Calculated properties

- HfSrBaSe$_4$ (Pm, #6): r2SCAN meta-GGA (remark: doubtful: the cell and its end members may not have kept one structure) energy of mixing from Ba2HfSe4 and Sr2HfSe4 in the P21/m structure 11.38 meV/atom